First-principles data

- Al4 Ca3 Si6 (space group P-3m1): r2SCAN stiffness coefficient c11 146 GPa, stiffness coefficient c12 49.2 GPa, stiffness coefficient c13 28.1 GPa, stiffness coefficient c33 99.0 GPa, stiffness coefficient c44 41.4 GPa, stiffness coefficient c14 11.4 GPa
- Co1 La3 O6 (space group Cmc21): r2SCAN+U stiffness coefficient c44 41.3 GPa, stiffness coefficient c55 38.0 GPa, stiffness coefficient c66 33.6 GPa
- Ni2 Pd13 (space group P-1): r2SCAN stiffness coefficient c24 4.7 GPa, stiffness coefficient c25 -1.8 GPa, stiffness coefficient c26 -6.4 GPa, stiffness coefficient c34 -0.2 GPa, stiffness coefficient c35 -3.4 GPa, stiffness coefficient c36 21.7 GPa
- Au1 Co1 S2 (space group P2/c): r2SCAN stiffness coefficient c11 280 GPa, stiffness coefficient c12 85.0 GPa, stiffness coefficient c13 74.1 GPa, stiffness coefficient c22 170 GPa, stiffness coefficient c23 59.4 GPa, stiffness coefficient c33 192 GPa
- Bi5 In2 O12 (space group C2/m): r2SCAN stiffness coefficient c11 181 GPa, stiffness coefficient c12 95.4 GPa, stiffness coefficient c13 79.0 GPa, stiffness coefficient c22 155 GPa, stiffness coefficient c23 85.6 GPa, stiffness coefficient c33 168 GPa
- Cs2 Ni1 O2 (space group I4/mmm): r2SCAN+U+rVV10 stiffness coefficient c11 36.5 GPa, stiffness coefficient c12 23.3 GPa, stiffness coefficient c13 22.1 GPa, stiffness coefficient c33 59.5 GPa, stiffness coefficient c44 7.7 GPa, stiffness coefficient c66 21.3 GPa
- Al9 Ba1 Cu2 (space group I41/amd): r2SCAN stiffness coefficient c11 124 GPa, stiffness coefficient c12 65.1 GPa, stiffness coefficient c13 52.9 GPa, stiffness coefficient c33 108 GPa, stiffness coefficient c44 36.6 GPa, stiffness coefficient c66 50.7 GPa
- stibioclaudetite (SbAsO3) (space group P21/c): r2SCAN+rVV10 stiffness coefficient c44 15.0 GPa, stiffness coefficient c55 23.3 GPa, stiffness coefficient c66 21.3 GPa, stiffness coefficient c15 -4.4 GPa, stiffness coefficient c25 4.0 GPa, stiffness coefficient c35 -2.1 GPa
- ordered YIn0.8Al0.2 (space group P4/mmm): r2SCAN stiffness coefficient c11 73.8 GPa, stiffness coefficient c12 54.3 GPa, stiffness coefficient c13 59.0 GPa, stiffness coefficient c33 69.6 GPa, stiffness coefficient c44 51.6 GPa, stiffness coefficient c66 52.9 GPa
- Co1 F6 In1 (space group P-1): r2SCAN+U stiffness coefficient c24 22.7 GPa, stiffness coefficient c25 8.4 GPa, stiffness coefficient c26 -3.2 GPa, stiffness coefficient c34 -1.3 GPa, stiffness coefficient c35 0.2 GPa, stiffness coefficient c36 -1.7 GPa
- ordered Mg0.2Zn0.8S (space group P3m1): r2SCAN stiffness coefficient c11 118 GPa, stiffness coefficient c12 55.8 GPa, stiffness coefficient c13 44.2 GPa, stiffness coefficient c33 139 GPa, stiffness coefficient c44 25.0 GPa, stiffness coefficient c14 -0.4 GPa
- Cu1 Hf1 Si1 (space group I4/mmm): r2SCAN stiffness coefficient c11 273 GPa, stiffness coefficient c12 121 GPa, stiffness coefficient c13 85.2 GPa, stiffness coefficient c33 316 GPa, stiffness coefficient c44 94.0 GPa, stiffness coefficient c66 147 GPa
- F1 Se1 Y1 (space group P21/m): r2SCAN stiffness coefficient c44 38.0 GPa, stiffness coefficient c55 39.8 GPa, stiffness coefficient c66 17.6 GPa, stiffness coefficient c15 8.0 GPa, stiffness coefficient c25 2.7 GPa, stiffness coefficient c35 -4.2 GPa
- Ba2La4As3O2 (space group I4/mmm): r2SCAN+rVV10 stiffness coefficient c11 116 GPa, stiffness coefficient c12 56.0 GPa, stiffness coefficient c13 30.2 GPa, stiffness coefficient c33 103 GPa, stiffness coefficient c44 22.9 GPa, stiffness coefficient c66 41.4 GPa
- (NH4)2Zn(H2P2O7)2·2H2O (space group P-1): r2SCAN+rVV10 stiffness coefficient c44 12.8 GPa, stiffness coefficient c55 10.4 GPa, stiffness coefficient c66 12.6 GPa, stiffness coefficient c14 0.3 GPa, stiffness coefficient c15 3.6 GPa, stiffness coefficient c16 12.7 GPa
- Al1 B1 Cr1 (space group Cmcm): r2SCAN stiffness coefficient c44 212 GPa, stiffness coefficient c55 179 GPa, stiffness coefficient c66 190 GPa